Task: estimate the PBEsol ΔSCF on r2SCAN geometries result for Sn on In's site next to a vacancy of In in InGaZnO4 (P2/m) (Ga and Zn ordered in rows, charge -2, on the In site with 6 O at 2.15 to 2.21 Å and the In site with 6 O at 2.17 to 2.23 Å, atom: O with 1 Zn at 1.92 Å, 1 Sn at 1.99 Å and 1 In at 2.11 Å, 2.0 Å from the defect) (remark: such values missed their lab check).
Answer: O 1s core-level shift relative to the same site in the perfect crystal -0.92 eV and ΔEB(O 1s) relative to the perfect-crystal O site average -1.15 eV